Calculated properties

Within HSE06 on r2SCAN geometries, 4H-SiC (space group P6₃mc) in which Zn replaces 2.78% of the C atoms (1.3×10²¹ cm⁻³) (neutral dopant in a periodic supercell, hexagonal site with 4 Si neighbors, undoped r2SCAN lattice parameters, 3m site symmetry, without SOC) (remark: not checked against measurements; another form is close in energy, and other methods may prefer it) is found to have a calculated mean position of the lowest impurity band in the minority spin channel within the gap above E_VBM of 1.51 eV, a calculated bottom of the lowest minority-spin impurity band in the gap, above the valence band edge of 1.36 eV, a calculated top of the lowest impurity band in the minority-spin channel in the band gap, measured from the valence band maximum of 1.53 eV, an occupation of the lowest in-gap minority-spin impurity band of 100 %, a Zn contribution to the lowest impurity band within the band gap, minority-spin channel of 28 % and a weight of the lowest minority-spin in-gap impurity band on the atoms neighboring Zn of 31 %.
Within HSE06 on r2SCAN geometries, substitutionally Ta-doped Zn2SnO4 (P4122) (12.5% of Zn sites, 3.1×10²¹ cm⁻³) (uncharged dopants in a regular array, each next to 6 oxygen atoms, r2SCAN lattice as before doping, point symmetry 1 at the dopant, SOC ignored) (remark: not checked against measurements) is found to have a calculated mean position of the lowest impurity band in the minority spin channel within the gap above E_VBM of 0.21 eV, a calculated bottom of the lowest minority-spin impurity band in the gap, above the valence band edge of 0.08 eV, a calculated top of the lowest impurity band in the minority-spin channel in the band gap, measured from the valence band maximum of 0.30 eV, an occupation of the lowest in-gap minority-spin impurity band of 100 %, a Ta contribution to the lowest impurity band within the band gap, minority-spin channel of 1 % and a weight of the lowest minority-spin in-gap impurity band on the atoms neighboring Ta of 15 %.